Task: estimate the optB88-vdW//r2SCAN+rVV10 result for the reaction Hf(NMe2)4 → C8H23HfN4* + H* (by C-H scission; Hf(NMe2)4 = tetrakis(dimethylamido)hafnium) at a full inhibitor layer of (diethylamino)trimethylsilane (bound by SiMe3(NEt2) → SiC7H18N* + ½ H2; 2.0 per nm²) on clean tungsten (110) surface (1.48 nm² of surface per supercell) (remark: not checked against measurements; an unconfirmed saddle; the inhibitors move aside, over an unknown barrier).
Answer: transition-state energy relative to the separated reactants 0.44 eV and inhibitor-induced shift in transition-state energy (inhibited minus uninhibited surface, each at its best site) 3.36 eV

Q: What does rev-vdW-DF2//r2SCAN+rVV10 give for the reaction MoO2Cl2 → MoO2Cl* + Cl* at a full inhibitor layer of 3-hexyne (bound by hexyne + H* → C6H11*; 2.5 per nm²) on amorphous HfO2 with 6.7 OH per nm² (1.19 nm² cell) (remark: not checked against measurements; from a constrained structure, not a true saddle; one patch of a glass that a learned potential made; the true top may be higher)?
A: The transition-state energy relative to the separated reactants is -0.20 eV and the inhibitor-induced shift in transition-state energy (inhibited minus uninhibited surface, each at its best site) is 1.15 eV.

Q: What does rev-vdW-DF2 on r2SCAN+rVV10 geometries give for the reaction Si-CH3 + NH3 → Si-NH2 + CH4 of one molecule with one Si-CH3 bond in organosilicate glass (SiCOH) with CH3/Si = 2/3 (Si27C18O45H54 model) (for one representative 1.83 Å Si–C bond, attacked Si coordinated by 3 O and 1 C, leaving C by 3 H and 1 Si, at 108°, 111° and 113° to the breaking bond) (remark: barely checked against measurements; the glass is a bond-switching model; probably about 0.2 eV too low, to judge by coupled cluster on molecules)?
A: The saddle-point energy (isolated molecule + pristine glass taken as zero) is 2.25 eV and the energy barrier relative to the most stable pre-reaction complex at the bond is 2.44 eV.

Q: What does rev-vdW-DF2//r2SCAN+rVV10 give for the reaction [C11H19O2]* + Ru(tmm)(CO)3 → [C11H19O2]Ru(tmm)(CO)2* + CO (Ru(tmm)(CO)3 = tricarbonyl(trimethylenemethane)ruthenium) at a full inhibitor layer of 2,2,6,6-tetramethyl-3,5-heptanedione (enol) (bound by Hthd + OH* → C11H19O2* + H2O; 1.4 per nm²), less one molecule per cell, on non-crystalline SiO2 with 4.1 surface OH groups per square nanometer (1.45 nm² of surface per supercell) (remark: not checked against measurements; from a constrained structure, not a true saddle; one patch of a glass that a learned potential made; the slab has a lower form)?
A: The transition-state energy relative to the separated reactants is 3.53 eV and the Ea from the adsorbed state is 4.23 eV.

Q: What does optB88-vdW//r2SCAN+rVV10 give for the reaction MoOF4 → MoOF3* + F* at a full inhibitor layer of acetic acid (bound by AcOH + OH* → C2H3O2* + H2O; 5.4 per nm²), less one molecule per cell, on non-crystalline Al2O3 with 7.2 surface OH groups per square nanometer (1.11 nm² of surface per supercell) (remark: not checked against measurements; one patch of a glass that a learned potential made; the reference layer relaxed to a lower form; the slab has a lower form)?
A: The transition-state energy relative to the separated reactants is 0.39 eV, the Ea from the adsorbed state is 1.42 eV, the inhibitor-induced shift in transition-state energy (inhibited minus uninhibited surface, each at its best site) is 0.93 eV and the ΔE, separated reactants → adsorbed products is -0.03 eV.

Q: What does optB88-vdW//r2SCAN+rVV10 give for the reaction N-H* + Mo(C6H6)2 → N-Mo(C6H6)(C6H6·H)* on amorphous Si3N4 with surface densities of 4.3 NH2 and 4.3 NH per nm² (1.16 nm² of surface per supercell) (remark: r2SCAN+rVV10 missed its lab check on barriers; a lower path may exist; a structure isn't fully relaxed; an approximate top, which may be no true saddle; its edge-sharing tetrahedra may be unusually reactive; one patch of a glass that a learned potential made; the slab has a lower form)?
A: The transition-state energy relative to the separated reactants is 0.84 eV.

Task: estimate the r2SCAN+rVV10 result for the reaction [C6H5S]* + HfCp(NMe2)3 → NMe2* + [C6H5S]Hf(C5H5)(NMe2)2 (HfCp(NMe2)3 = (cyclopentadienyl)tris(dimethylamido)hafnium) at a full inhibitor layer of benzenethiol (bound by PhSH → C6H5S* + ½ H2; 5.4 per nm²) on clean copper (111) surface (1.48 nm² of surface per supercell) (remark: not checked against measurements; a surface atom is drawn up, over an unknown barrier; an inhibitor lifts off the surface, over an unknown barrier; from a constrained structure, not a true saddle).
Answer: transition-state energy relative to the separated reactants 1.59 eV and Ea from the adsorbed state 2.24 eV

Q: What does optB88-vdW//r2SCAN+rVV10 give for the reaction SiH3(NiPr2) → SiH2(NiPr2)* + H* (SiH3(NiPr2) = (diisopropylamino)silane) at a full inhibitor layer of aniline (bound by aniline → C6H6N* + ½ H2; 2.6 per nm²) on clean molybdenum (110) surface (1.54 nm² of surface per supercell) (remark: not checked against measurements)?
A: The transition-state energy relative to the separated reactants is 0.71 eV and the Ea from the adsorbed state is 1.44 eV.

Task: estimate the r2SCAN on r2SCAN+rVV10 geometries result for the reaction Ti-O + NH3 → Ti-NH2 + H-O of one molecule with one Ti-O bond in vitreous TiO2 (representative scissile bond of 1.92 Å, attacked Ti center 6-fold coordinated by O, departing O 3-fold by Ti, angled 97° and 155° from that bond) (remark: barely checked against measurements; a learned potential made the glass; other bonds change too; probably about 0.2 eV too low, to judge by coupled cluster on molecules; the search is unsure in glasses with a metal; the attacked bond doesn't fully break).
Answer: saddle-point energy (isolated molecule + pristine glass taken as zero) 2.41 eV and energy barrier relative to the most stable pre-reaction complex at the bond 0.51 eV

Q: What does r2SCAN+rVV10 give for the reaction Si-O + HF → Si-F + H-O of one molecule with one Si-O bond in BPSG (Si28B6P4O75 model, Si:B:P = 14:3:2) (for cleavage of one 1.61 Å bond chosen for its low final-state energy, with attack on Si bound to 4 O and the leaving-group O joining 1 B and 1 Si at 130°) (remark: barely checked against measurements; the glass is a bond-switching model; probably about 0.2 eV too low, to judge by coupled cluster on molecules)?
A: The saddle-point energy (isolated molecule + pristine glass taken as zero) is 1.09 eV and the energy barrier relative to the most stable pre-reaction complex at the bond is 1.43 eV.

Q: What does rev-vdW-DF2//r2SCAN+rVV10 give for the reaction MoCp2H2 → MoH2(C5H5)* + C5H5* (MoCp2H2 = bis(cyclopentadienyl)dihydridomolybdenum) at a full inhibitor layer of aniline (bound by aniline → C6H6N* + ½ H2; 4.5 per nm²) on bare TiN(100) slab (1.78 nm² of surface per supercell) (remark: not checked against measurements; from a constrained structure, not a true saddle; the inhibitors move aside, over an unknown barrier)?
A: The transition-state energy relative to the separated reactants is 4.21 eV and the inhibitor-induced shift in transition-state energy (inhibited minus uninhibited surface, each at its best site) is 5.89 eV.

Task: estimate the HSE06-D3(BJ)//r2SCAN+rVV10 result for the reaction O-H* + TiCl4 → O-TiCl3* + HCl on Cu2O(100) with 5.6 bridging OH per nm² (a model of copper's native oxide) (1.43 nm² cell) (remark: r2SCAN+rVV10 missed its lab check on barriers).
Answer: transition-state energy relative to the separated reactants -0.72 eV

Q: What does r2SCAN+rVV10 give for the reaction RuCp2 → C10H9Ru* + H* (by C-H scission; RuCp2 = bis(cyclopentadienyl)ruthenium) at a full inhibitor layer of ethanol (bound by EtOH → C2H5O* + ½ H2; 5.7 per nm²) on clean ruthenium (0001) surface (1.57 nm² of surface per supercell) (remark: not checked against measurements; an unconfirmed saddle; the inhibitors move aside, over an unknown barrier)?
A: The transition-state energy relative to the separated reactants is 0.51 eV and the inhibitor-induced shift in transition-state energy (inhibited minus uninhibited surface, each at its best site) is 2.59 eV.

Q: What does rev-vdW-DF2 on r2SCAN+rVV10 geometries give for the reaction Si-N + H2O → Si-OH + H-N of one molecule with one Si-N bond in amorphous SiOCN containing 11 atomic percent hydrogen (modeled as Si40O40N18C10H14) (single representative site, bond length 1.73 Å, nearest neighbors 2 O, 1 N and 1 C for the attacked Si and 3 Si for the leaving N, Si–N–Si angles of 116° and 118° with the breaking bond) (remark: barely checked against measurements; the glass is a bond-switching model; probably about 0.2 eV too low, to judge by coupled cluster on molecules; the attacked bond doesn't fully break; a higher saddle may lie on the way)?
A: The saddle-point energy (isolated molecule + pristine glass taken as zero) is 1.54 eV and the energy barrier relative to the most stable pre-reaction complex at the bond is 2.12 eV.

Q: What does rev-vdW-DF2//r2SCAN+rVV10 give for the reaction Hf(NMe2)4 → Hf(NMe2)3* + NMe2* (Hf(NMe2)4 = tetrakis(dimethylamido)hafnium) at a full inhibitor layer of aniline (bound by aniline → aniline*; 1.8 per nm²) on bare Pt(111) (1.67 nm² cell) (remark: not checked against measurements; an unconfirmed saddle; the inhibitors move aside, over an unknown barrier)?
A: The transition-state energy relative to the separated reactants is 0.57 eV, the Ea from the adsorbed state is 1.57 eV and the inhibitor-induced shift in transition-state energy (inhibited minus uninhibited surface, each at its best site) is 3.13 eV.